{"compound": "ordered AlAs₀.₇₅Sb₀.₂₅", "space_group": "Cm", "system": "+3% biaxial strain in the (010) plane", "method": "GFN1-xTB (tight binding)", "atomic volume [Å^3/atom]": 23.4}